Calculated properties

Task: estimate the HSE06 result for MgCoF4 (Cmmm) (under +1% of biaxial strain in the (001) plane ({001} on the underlying tetragonal axes)).
Answer: computed E_LUMO − E_HOMO 4.932 eV and max. atomic spin moment m_s 2.658 μB

Task: estimate the HSE06 result for Al₄SSeSi₂ (I-4, tetragonal).
Answer: computed bandgap energy 1.68 eV

Task: estimate the PBEsol+SOC result for the point defect Al_Cd in Cs₂CdNiF₆ (cesium cadmium nickel fluoride) (Fm-3m, cubic) (1 in every 4 substituted) (remark: not the ground state).
Answer: total magnetic moment per cell 6.988 μB, max. atomic spin moment m_s 1.631 μB and maximum absolute m_orb over all atomic sites 0.206 μB

Task: estimate the optB88-vdW result for the point defect Sn_Ga in In-Ga compound InGa₂ (Fd-3m, cubic) (1 in every 16 substituted) (remark: doubtful).
Answer: mean density of states in a window of roughly ±0.4 eV centred on E_F 0.437 states/eV per atom